{"compound": "ordered RuGe0.5Si0.5", "space_group": "P2_1, #4", "system": "(100) facet, 14.4 Å slab", "method": "PBE", "work function [eV]": 4.56}
{"compound": "MoSi", "space_group": "P213", "system": "(001) surface, 9.7 Å film", "method": "PBEsol", "work function [eV]": 4.18}
{"compound": "Sn", "system": "thin (001)-oriented layer, ca. 9 Å thick, outermost tin exchanged for arsenic", "method": "LDA", "work function [eV]": 4.42}
{"compound": "CaZrBi2", "space_group": "R-3m, #166", "system": "(11-20) facet, 6.5 Å slab", "method": "PBE", "work function [eV]": 3.81}